DFT results

We ran HSE06 on Bi4OTe3IF3 (space group Cm) and found that its calculated band gap is 1.07 eV.
When AgCuRhTiO4 (space group Cm) is calculated with r2SCAN+U, the volume is 12.5 Å³/atom.